Simulation summary

When SiH3(NMe2) adsorbed on fluorinated bixbyite In2O3(111), with 3.4 bridging F per nm² (coverage 0.56 per nm², intact) is calculated with rev-vdW-DF2//r²SCAN+rVV10 (remark: not checked against measurements; at best metastable, as a reacted form is lower in r2SCAN+rVV10; a bond of the surface opens), the E<sub>ads</sub> (negative for stable adsorption) is -1.04 eV. We ran DFT (r2SCAN) on germanium incorporated on the silicon sublattice in alpha-quartz silica and found that its nearest-neighbor Ge-O distance (charge state -2) is 1.83 angstrom and its germanium displacement from the lattice site in the -2 charge state is 0.48 angstrom. When Ga migration along the Σ5 (210)[001] symmetric tilt grain boundary in fcc Al is calculated with RPBE (remark: the same calculation in r2SCAN missed its lab check), the substitutional Ga energy relative to the most stable Ga site there is 0.00 eV, the relative energy of the substitutional Ga–vacancy pair on Al sites, referenced to the most stable Ga state there is 0.39 eV and the energy of the Ga interstitial/interstitialcy relative to the lowest-energy Ga configuration there is 0.19 eV. When an O atom (bonded to 1 In, 2 Ga and 1 Zn; 3.24 Å from the defect) at interstitial H (charge -1; as a hydroxyl; nearest metals Ga at 2.3 Å, Ga at 2.4 Å, Ga at 2.7 Å, Zn at 2.7 Å and Zn at 2.7 Å) in a-InGaZnO<sub>4</sub> is calculated with LAK on r²SCAN geometries (remark: such values missed their lab check; a learned potential made the glass; the structure isn't a minimum in HSE06; it may ionize in a larger cell; metals trap two of the electrons, and in HSE06 such forms are almost never as stable as charge +1; includes a lasting rearrangement of the glass), the ¹⁷O C_Q is 1.87 MHz. We ran PBE0-D3(BJ)//ωB97X-D3(BJ) on gaseous SbFBr2 (name: dibromofluoroantimony) (remark: not checked against measurements) and found that its vertical IE is 10.23 eV, its IE_ad is 9.97 eV, its EA (vertical) is 0.59 eV, its EA_ad is 1.91 eV and its VDE (anion) is 3.52 eV. We ran RPBE//rev-vdW-DF2 on the reaction Ru(tmm)(CO)3* + O* → Ru(CH2C(CH)CH2)(CO)3* + OH* on Ru(10-15) (tmm: trimethylenemethane) (remark: this method puts whole depositions too far uphill) and found that its reaction energy for separately adsorbed reactants and products is -0.36 eV. When the cleavage of the Si–O bond by aqueous F⁻ in the SiF<sub>3</sub>-OSiH<sub>3</sub> cluster model of SiO<sub>2</sub> (3 extra explicit H2O, [etchant] = 1 M, associative pathway) is calculated with r²SCAN-D4/SMD//B3LYP-D4 (remark: this method missed its lab check), the relative Gibbs energy of the pre-reactive complex (25 °C, separated reactants as zero) is 43.3 kJ mol⁻¹, the Gibbs free energy at 25 °C of adduct intermediate Int1 referenced to the infinitely separated reactants is -31.2 kJ mol⁻¹, the ΔG‡(TS2) with respect to the separated reactants for Si–O bond formation at 25 °C is -14.6 kJ mol⁻¹, the ΔG of the second intermediate vs. separated reactants (adduct, 25 °C) is -32.5 kJ mol⁻¹, the Gibbs free energy of TS3 (3 H transfers) relative to the separated reactants at 25 °C is -6.0 kJ mol⁻¹ and the relative Gibbs energy of intermediate 3 (adduct, 25 °C, separated reactants = 0) is -10.8 kJ mol⁻¹. We ran ωB97M-V//ωB97X-D3(BJ) on the O⁻ + B(OH)⁺ ion-pair channel of gas-phase BO(OH) under electron impact (remark: not checked against measurements) and found that its thermodynamic threshold energy at 0 K is 15.89 eV. When Pd<sub>2</sub>Si (palladium silicide) in P-62m, No. 189 (off-stoichiometric, +0.2 at.% Si) is calculated with RPBE + dilute-defect thermodynamics (remark: the same calculation in r2SCAN missed its lab check on diffusion in compounds; a lower path may exist; the crystal distorts easily, so it may depend on the cell), the apparent c-axis diffusion activation energy at 300 °C, Si antisite–vacancy complex mechanism, formation plus migration is 2.48 eV. When an ordered monolayer of the thiol C6H6S (R-SH → RS* + H*, R = phenyl, H* on a surface anion) on bare anatase TiO2(101) (5.17 molecules per nm², 2 per cell) is calculated with BEEF-vdW on rev-vdW-DF2 geometries (remark: not checked against measurements), the monolayer formation energy per molecule from the uncoated substrate and the vapor (negative values favorable) is -0.09 eV. When adsorbed H atom on H-precovered Mo(321), precoverage 7.8 × 10¹⁴ cm⁻² (in-plane cell area 1.67 nm²) is calculated with RPBE//rev-vdW-DF2 (remark: the same calculation in rev-vdW-DF2 missed its lab check on clean surfaces), the formation energy E<sub>f</sub> with respect to gaseous H<sub>2</sub> is -0.54 eV. We ran r²SCAN+rVV10 on rev-vdW-DF2 geometries on an ordered monolayer of the phosphonic acid C12H11O3P (R-PO(OH)2 → RPO3H* + H*, R = biphenyl-4-yl, H* on a surface anion) on pristine m-HfO<sub>2</sub>(-111) (remark: not checked against measurements; a small difference, which magnifies errors; at one density or more, a proton has passed between the heads, so the equation gives their average form) and found that its ΔE per added molecule (2.29 → 4.58 molecules/nm², ΔE < 0 favorable) is -2.7 eV.